{"formula": "amorphous In64Sn24Ga12 oxide", "xc": "r2SCAN+rVV10", "remark": "a learned potential made the glass; this method failed its lab check; its conductivities tend to be low", "Allen-Feldman thermal conductivity at 600 K [W/(m K)]": 0.889}